Simulation summary

Calculations on gaseous BH2⁻ (triplet, anion of: boron dihydride) with ωB97X-D3(BJ) (remark: a ground state's spin is unsure) yield a distance between the central B atom and a coordinating H atom of 1.207 Å and an angle subtended at B by two H atoms of 129 °.

Calculations on the reaction RhCl(PF3)2* → RhCl(PF3)* + PF3* on Rh(111) precovered with 2.5 Cl per nm² (1.57 nm² cell) with rev-vdW-DF2 (remark: this method missed its lab check on clean surfaces' barriers; it may split as it lands; no saddle, as the path falls straight to the products) yield a barrier along the proposed path, relative to the adsorbed reactant of 0.01 eV.

Calculations on the reaction HfCl4 → HfCl3* + Cl* at a full inhibitor layer of methanethiol (bound by MeSH → CH3S* + ½ H2; 8.1 per nm²) on clean (110) surface of tungsten (1.48 nm² periodic slab model) with rev-vdW-DF2//r2SCAN+rVV10 (remark: not checked against measurements; a product has no bond to the surface, and might desorb; other bonds change too; the inhibitors move aside, over an unknown barrier) yield a reaction energy to the adsorbed products, relative to the separated reactants of -0.75 eV.

Calculations on a surface Ta atom (bonded to 5 N; 0.7 Å below the surface's top heavy atom; one of 16 alike) of bare cubic TaN(100), distorted with PBEsol ΔSCF on r2SCAN+rVV10 geometries (remark: its lab check passed, but had no case like this; the thin slab distorts; the surface is metastable, as it has a lower form; the slab is probably too thin, so it may be 0.4 eV off; its calibration, in a metal, may not carry over) yield an E_B(Ta 4f7/2) (E_F = 0, calibrated to one experimental line) of 23.64 eV.